{"formula": "WHfS2Te2", "sg": "P-6m2", "case": "-3% biaxial strain in the (0001) plane, other dimensions held", "xc": "revPBE", "electronic density of states near the Fermi level (within about 0.2 eV) [states/eV per atom]": 0.568}